{"formula": "hydroxylated α-Al2O3(0001), with 15.3 bridging OH per nm²", "case": "reaction O-H* + (O)2SiH(NMe2)* → (O)3SiH* + HNMe2 (later ligand exchange; following O-H* + SiH(NMe2)3 → O-SiH(NMe2)2* + HNMe2 and then O-H* + O-SiH(NMe2)2* → (O)2SiH(NMe2)* + HNMe2; the grafted Si is bonded to two O of the surface), 1.37 nm² cell", "xc": "r²SCAN+rVV10", "length of the new Si-O bond in the product [Å]": 1.62}